Calculated properties

Task: estimate the DFT (r2SCAN) result for the yttrium indium sulfide YIn3S6 (P2_1/m, #11).
Answer: ΔE_f -1.14 eV/atom

Task: estimate the DFT (PBEsol) result for the zirconium tin oxide ZrSn3O8 (P2_12_12, #18).
Answer: area-weighted mean surface energy from the Wulff construction 1.34 J/m^2, surface area fraction of the dominant form on the equilibrium crystal shape 51 %, flatness of the equilibrium crystal habit 1.11, particle elongation (Gibbs–Wulff construction) 1.02, Wulff shape sphericity Ψ 0.94 and E_form (5 nm NP) -2.010 eV/atom

Q: What does r2SCAN+U give for Mn1 Na7 O48 Pr16 Ru7 Si1 (P-1, #2)?
A: The incompressibility is 129 GPa.

Q: What does DFT (r2SCAN) give for C3 S2 Zr5 (R-3m, #166)?
A: The theoretical band gap is 0.00 eV.

Task: estimate the DFT (r2SCAN) result for the protactinium aluminum carbide Pa2AlC (P6_3/mmc, #194).
Answer: density 10.54 g/cc, decomposition energy (negative if stable) 192 meV/atom, cohesive energy 6.22 eV/atom and total density of states (TDOS) at E_F 1.47 per eV per atom

Task: estimate the G0W0 with spin-orbit coupling result for ordered MgGe0.5Si0.5N2 (Pc, #7).
Answer: theoretical band gap 5.49 eV

Q: What does hybrid DFT (HSE06) give for Na3Pr2YO6 (C2/c) (remark: 4f levels left out)?
A: The theoretical band gap is 5.48 eV.

Q: What does DFT (r2SCAN) give for the iridium boride Ir2B (Pnnm, #58)?
A: The shear modulus G is 78 GPa and the Young's modulus E is 216 GPa.

Q: What does DFT (r2SCAN) give for the tantalum gallium silicide TaGa2Si (I4/mmm, #139)?
A: The shear modulus G is 26 GPa and the Young's modulus E is 74 GPa.

Q: What does DFT (r2SCAN) give for the cesium zinc arsenide CsZn4As3 (P4/mmm, #123)?
A: The ΔE_f is -0.40 eV/atom.

Q: What does DFT (r2SCAN) give for LiMgSiS (R-3m)?
A: The ΔE_f is -0.86 eV/atom.

Task: estimate the r2SCAN+rVV10 result for the lithium mercury tin fluoride Li2HgSn2F12 (R-3, #148).
Answer: shear modulus G 25 GPa and Young's modulus E 65 GPa